Calculated properties

Within HSE06, Pb4HgSeTe4 [I4mm] is found to have a formation energy of -0.37 eV/atom.

Within HSE06, V8CrW3 [C2/m] (remark: doubtful: it includes the strain energy of another functional's geometry) is found to have a formation energy of 0.05 eV/atom.